We ran rev-vdW-DF2 with spin-orbit coupling on a heterostructure of monolayer SnS2 on polar monolayer CuGaP2Se6 (√3×√3 on 1×1 cells, rotated by 30°, the polar layer strained to fit, the polar layer's dipole away from SnS2, which lies on its side without the Cu) (remark: not checked against measurements) and found that its VBM vs. top-side vacuum level at Γ (supercell, folded BZ) is -6.016 eV, its proportion of the valence-band-edge state localised in layer 1 from the bottom is 100 %, its proportion of the valence-band-edge state localised in layer 2 from the bottom is 0.00 %, its conduction band edge at M in the supercell's folded zone, relative to the vacuum above is -5.413 eV, its share of the CBM partial charge density in layer 1 from the bottom is 8 % and its share of the CBM partial charge density in layer 2 from the bottom is 92 %.

When the recoil ejection of H from the surface of InP(100)-(2×2), ending in P dimers with one H each (kick along the outward normal to the H atom, which has 1 H-P bond to the surface and is outermost, 1.39 nm² cell at 0 K) is calculated with r2SCAN (remark: not checked against measurements), the energy cost of removing a neutral hydrogen atom with all atomic positions fixed is 3.36 eV.